amorphous HfO$_{2}$ with 6.7 OH/nm², HfCl4 adsorbed on a full inhibitor layer of 1-hexyne (bound by BuCCH + OH* → C6H9* + H2O; 5.0 per nm²), 1.19 nm² supercell
functional: transition-state theory on r2SCAN+rVV10
remark: not checked against measurements; one patch of a glass that a learned potential made; with estimated vibrations
lg(A/s⁻¹) for desorption of the undissociated molecule, T = 250 °C: 16.5

bare (110) face of molybdenum, MoO2Cl2 adsorbed on a full inhibitor layer of butanethiol (bound by BuSH → C4H9S* + ½ H2; 5.9 per nm²), 1.54 nm² supercell
functional: transition-state theory on r2SCAN+rVV10
remark: not checked against measurements; it binds more strongly between the inhibitors; the adsorbed precursor has a lower state, perhaps behind a barrier; the adsorbed precursor is ionized, so this holds only at about one per cell; with estimated vibrations
lg(A/s⁻¹) for desorption of the undissociated molecule, T = 400 °C: 16.4

bare Pt(111), H2 adsorbed on a full inhibitor layer of acetylacetone (enol) (bound by Hacac → C5H7O2* + ½ H2; 2.4 per nm²), 1.67 nm² cell
functional: transition-state theory on r2SCAN+rVV10
remark: this method missed its lab check on layers' densities and losses
lg(A/s⁻¹) for desorption of the undissociated molecule, T = 250 °C: 12.0
log10 k$_{des}$ (k$_{des}$ in s⁻¹) for desorption of the intact molecule at 150 °C: 12.3
log10 k$_{des}$ (k$_{des}$ in s⁻¹) for desorption of the intact molecule at 250 °C: 12.3
log10 k$_{des}$ (k$_{des}$ in s⁻¹) for desorption of the intact molecule at 350 °C: 12.2
log10 k$_{des}$ (k$_{des}$ in s⁻¹) for desorption of the intact molecule at 450 °C: 12.2

bare W(110), HfCl4 adsorbed on a full inhibitor layer of trimethoxy(propyl)silane (bound by Si(nPr)(OMe)3 → SiC5H13O2* + CH2O* + ½ H2; 2.0 per nm²), 1.48 nm² cell
functional: transition-state theory on r2SCAN+rVV10
remark: not checked against measurements; a state may have taken a lower form of the layer; with estimated vibrations
lg(A/s⁻¹) for desorption of the undissociated molecule, T = 250 °C: 18.3

amorphous Ta2O5 with 4.7 OH per nm², carrying the product of O-H* + Ru(acac)2(CO)2 → O-Ru(acac)(CO)2* + Hacac, H2 adsorbed, 1.27 nm² supercell
functional: transition-state theory on r2SCAN+rVV10
remark: not checked against measurements; one patch of a glass that a learned potential made; the precursor's own reaction is doubtful; the reference surface relaxed to a lower form; the slab has a lower form
lg(A/s⁻¹) for desorption of the undissociated molecule, T = 250 °C: 12.4
log10 k$_{des}$ (k$_{des}$ in s⁻¹) for desorption of the intact molecule at 150 °C: 12.5
log10 k$_{des}$ (k$_{des}$ in s⁻¹) for desorption of the intact molecule at 250 °C: 12.5
log10 k$_{des}$ (k$_{des}$ in s⁻¹) for desorption of the intact molecule at 350 °C: 12.4
log10 k$_{des}$ (k$_{des}$ in s⁻¹) for desorption of the intact molecule at 450 °C: 12.4

hydroxylated m-ZrO$_{2}$($\bar{1}$11) with 4.5 × 10¹⁴ bridging OH/cm², HfCl4 adsorbed on a full inhibitor layer of acetylacetone (enol) (bound by Hacac + OH* → C5H7O2* + H2O; 3.0 per nm²), less one molecule per cell,, 1.33 nm² supercell
functional: transition-state theory on r2SCAN+rVV10
remark: not checked against measurements; the reference layer relaxed to a lower form; with estimated vibrations
lg(A/s⁻¹) for desorption of the undissociated molecule, T = 250 °C: 19.1
log10 k$_{des}$ (k$_{des}$ in s⁻¹) for desorption of the intact molecule at 150 °C: -4.9
log10 k$_{des}$ (k$_{des}$ in s⁻¹) for desorption of the intact molecule at 250 °C: -0.3
log10 k$_{des}$ (k$_{des}$ in s⁻¹) for desorption of the intact molecule at 350 °C: 2.8

TiN(111), with a full layer of O in the places of the next N, and H on one O in three, carrying the product of O-H* + Ru(acac)2(CO)2 → O-Ru(acac)(CO)2* + Hacac, H2 adsorbed, 1.62 nm² supercell
functional: transition-state theory on r2SCAN+rVV10
remark: not checked against measurements; the precursor's own reaction is doubtful
lg(A/s⁻¹) for desorption of the undissociated molecule, T = 250 °C: 12.6
log10 k$_{des}$ (k$_{des}$ in s⁻¹) for desorption of the intact molecule at 150 °C: 12.9
log10 k$_{des}$ (k$_{des}$ in s⁻¹) for desorption of the intact molecule at 250 °C: 12.9
log10 k$_{des}$ (k$_{des}$ in s⁻¹) for desorption of the intact molecule at 350 °C: 12.8
log10 k$_{des}$ (k$_{des}$ in s⁻¹) for desorption of the intact molecule at 450 °C: 12.8

amorphous SiO2 with 4.1 OH per nm², carrying the product of O-H* + WCl5 → O-WCl4* + HCl, H2 adsorbed, 1.45 nm² cell
functional: transition-state theory on r2SCAN+rVV10
remark: not checked against measurements; one patch of a glass that a learned potential made; the precursor's own reaction is doubtful; the slab has a lower form
lg(A/s⁻¹) for desorption of the undissociated molecule, T = 250 °C: 12.5
log10 k$_{des}$ (k$_{des}$ in s⁻¹) for desorption of the intact molecule at 150 °C: 12.7
log10 k$_{des}$ (k$_{des}$ in s⁻¹) for desorption of the intact molecule at 250 °C: 12.7
log10 k$_{des}$ (k$_{des}$ in s⁻¹) for desorption of the intact molecule at 350 °C: 12.6
log10 k$_{des}$ (k$_{des}$ in s⁻¹) for desorption of the intact molecule at 450 °C: 12.6

amorphous MoO3 with 4.1 OH per nm² (a model of molybdenum's native oxide), carrying the product of O-H* + Ru(acac)3 → O-Ru(acac)2* + Hacac, H2 adsorbed, 1.46 nm² supercell
functional: transition-state theory on r2SCAN+rVV10
remark: not checked against measurements; one patch of a glass that a learned potential made; the precursor's own reaction is doubtful
lg(A/s⁻¹) for desorption of the undissociated molecule, T = 250 °C: 12.4
log10 k$_{des}$ (k$_{des}$ in s⁻¹) for desorption of the intact molecule at 150 °C: 12.6
log10 k$_{des}$ (k$_{des}$ in s⁻¹) for desorption of the intact molecule at 250 °C: 12.6
log10 k$_{des}$ (k$_{des}$ in s⁻¹) for desorption of the intact molecule at 350 °C: 12.5
log10 k$_{des}$ (k$_{des}$ in s⁻¹) for desorption of the intact molecule at 450 °C: 12.5